Simulation summary

| Formula | Symmetry | System | Theory | Result |
|---|---|---|---|---|
| 1T-PtTe2 | - | (10-10) surface plane, 3.5 Å thick film | PBE | surface energy per unit area 0.3 J m-2 |
| MgCdAlGa3O8 | R3m | - | PBEsol | electron effective mass 0.26 m₀ |
| rutile VO2 | P42/mnm | tungsten-on-vanadium substitution (W_V), doped at 1 in 8, biaxially strained by +1.6% in the (001) plane | WC | density of states within about 0.4 eV of the Fermi energy 0.464 states/eV per atom; spin polarisation near the Fermi level 75.77 %; total spin moment m_s of the cell 8.925 μB; maximum spin magnetic moment on a single atom 1.240 μB |
| orthorhombic ordered Si0.5Sn0.5 | Pmm2 | (100) surface plane, d_slab = 6.4 Å, hydrogen termination | PBE | conduction band minimum below the vacuum level 3.4 eV |